| Crystal | Space group | System | Functional | Ionisation energy [eV] |
|---|---|---|---|---|
| Cs2HgClBr3 (100) | Immm, #71 | 10.9 Å film | BEEF-vdW | 5.54 |
| Ce2Br5 (001) | P2_1/m, #11 | 13.4 Å film | MS1 | 4.30 |
| ScInSe2 (11-20) | R3m, #160 | 3.8 Å film | DFT-r2SCAN | 5.67 |
| SiBiTe3 | P-31m, #162 | two-dimensional (2D) nanosheet, 2 layers | r2SCAN+D3(BJ) | 5.27 |
| CuAsSe2 | - | (100) slab, about 8 Å thick (on the ordered crystal's own axes), with Bi for the outermost As | DFT-PBEsol | 4.34 |
| Al2B2N3As (010) | Cm, #8 | 6.6 Å film | BLYP | 4.21 |
| CdCN2 (11-20) | R-3m, #166 | 5.3 Å film | DFT-r2SCAN | 5.11 |
| Fr2Te3 (110) | Cmc2_1, #36 | 13.9 Å film | DFT-r2SCAN | 4.05 |
| Zn2GaPN4 (100) | I-4, #82 | 8.9 Å film | DFT (LDA) | 6.52 |
| In4GaAsSb4 (11-20) | R3m, #160 | 6.7 Å film | DFT-r2SCAN | 4.88 |
| Zn6S5Te (100) | C2, #5 | 17.4 Å film | DFT (LDA) | 5.85 |
| Pb2HgF6 (110) | Immm, #71 | 10.0 Å film | DFT-PBEsol | 6.88 |